First-principles data

V2InCl6 [P-31m]
functional: r2SCAN+U+rVV10
mean Bader charge on indium atoms: 1.20 e
mean Bader charge on vanadium atoms: 1.49 e
mean Bader charge on chlorine atoms: -0.70 e

Ni3Co5 [Cmmm]
functional: r2SCAN
total magnetic moment per atom: 1.42 μB/atom

C12H12AlCl2N [P2_1]
functional: r2SCAN+rVV10
Pugh's ductility index (B/G): 2.29
longitudinal sound velocity: 3.47 km s⁻¹
v_t: 1.82 km s⁻¹
mean sound velocity v_m: 2.03 km s⁻¹
Debye temperature: 273 K
minimal lattice thermal conductivity (k_min): 0.80 W m-1 K-1

In2Pd3Hf [Cmmm]
functional: r2SCAN
unscreened plasma energy of the conduction electrons: 3.75 eV
minimum unscreened plasma energy over polarizations: 2.75 eV
lowest plasmon energy ħω_pl: 12.37 eV
negative of the ratio of the real to the imaginary part of the permittivity at 633 nm: 0.02
percentage of solar radiation absorbed by an opaque slab: 43 %
daylight transmittance of a 10 nm film: 27 %